DFT results

Compound, System, Theory, Remark, CQ(⁷⁵As) [MHz], Site spin magnetisation (Voronoi-cell integration) [electrons]
zinc-blende GaAs, "substitutional chlorine on the arsenic site, charge +1, spin 1/2, about C3v symmetry, nucleus: As with 4 Ga at 2.44 to 2.46 Å, 2.46 Å from the atom with the most spin, mean of 3 alike", PBEsol on HSE06 geometries, this charge is never the stable one, -13.5, 0.046